Crystal, Space group, Functional, Bulk modulus [GPa]
CuAu-ordered In0.5Ga0.5Sb, -, PET-MAD-S 1.6+D3(BJ) (machine-learned potential), 46
Ga2 In1 Se3, Cm, PET-OMat-S+D3(BJ) (machine-learned potential), 29
ordered CaTe0.25Se0.75, Pm-3m, PET-MAD-S 1.6 (machine-learned potential), 48
Cd1 Cl2, P-3m1, vdW-DF-C09, 26